{"formula": "CuZn4", "sg": "C2/m", "case": "+1% [100] uniaxial strain", "xc": "PBE", "longest Cu–neighbour distance in the first coordination sphere [Å]": 2.732, "mean transverse strain ε_trans [%]": -0.231}
{"formula": "RuCuAl2", "sg": "Cmme", "case": "-1.2% [100] uniaxial strain", "xc": "r2SCAN", "longest Cu–neighbour distance in the first coordination sphere [Å]": 2.885, "mean transverse strain ε_trans [%]": 0.258}
{"formula": "AgCuAs2S2", "sg": "Pmn2_1", "case": "-3% biaxial strain parallel to (010)", "xc": "PBE", "longest Cu–neighbour distance in the first coordination sphere [Å]": 2.420, "strain perpendicular to the (010) plane [%]": 2.585}
{"formula": "Sr2CuO3", "sg": "Immm", "case": "-0.75% [010] uniaxial strain", "xc": "r2SCAN", "longest Cu–neighbour distance in the first coordination sphere [Å]": 1.955, "mean transverse strain ε_trans [%]": 0.198}
{"formula": "Cu6AlGa", "sg": "Pmm2", "xc": "PBEsol", "longest Cu–neighbour distance in the first coordination sphere [Å]": 2.589}
{"formula": "Cu5NiSn2", "sg": "Pmm2", "case": "-1.2% [001] uniaxial strain", "xc": "r2SCAN", "longest Cu–neighbour distance in the first coordination sphere [Å]": 2.915, "mean transverse strain ε_trans [%]": 0.428}
{"formula": "PdAu4Cu3Sn4", "sg": "C2/m", "case": "-0.8% [010] uniaxial strain", "xc": "PBE", "longest Cu–neighbour distance in the first coordination sphere [Å]": 2.952, "mean transverse strain ε_trans [%]": 0.331}
{"formula": "Ni2Ag3Cu2Ga", "sg": "Pmmm", "case": "-2% biaxial strain parallel to (001)", "xc": "PBE", "longest Cu–neighbour distance in the first coordination sphere [Å]": 2.751}